At the PBEsol level, the Sc(Hf) defect in HfNiAuAl (space group P-3m1, #164) (site fraction 1/8) shows an energy of substitution of -0.4 eV.
At the MS-B86bl level, Ag substituting for Au (12-fold site) in Sr2Pd5Au5 (space group Pmmm) (1 in 10) (remark: doubtful: it includes the strain energy of another functional's geometry) shows an energy of substitution of 0.3 eV.
According to PBEsol, the P(S) defect in Cd3SSeTe (space group P63mc, #186) (site fraction 1/6) has an energy of substitution of 1.8 eV.
At the OFR2 level, the Ge(Ga) defect (site 2 of 8) in ordered GaP0.625As0.375 (space group P3m1, #156) (site fraction 1/24) (remark: doubtful: it includes the strain energy of another functional's geometry) shows an energy of substitution of 1.6 eV.
According to PBEsol, the Pb(In) defect (site 3 of 4) in In4Ga3As7 (space group Cm, #8) (site fraction 1/12) (remark: doubtful) has an energy of substitution of 1.0 eV.
At the vdW-DF-C09 level, Zn substituting for Au (site 1 of 3) in Y4Au3Al (space group Pmm2) (1 in 12) (remark: doubtful: it includes the strain energy of another functional's geometry) shows an energy of substitution of 1.0 eV.
At the LDA level, the B(N) defect in Zr2InN MAX phase (site fraction 1/8) (remark: doubtful: it includes the strain energy of another functional's geometry) shows an energy of substitution of 2.9 eV.
According to PET-OMat-S (machine-learned potential), the Au(Co) defect in C15 TiCo2 (space group Fd-3m, #227) (site fraction 1/16) has an energy of substitution of 0.7 eV.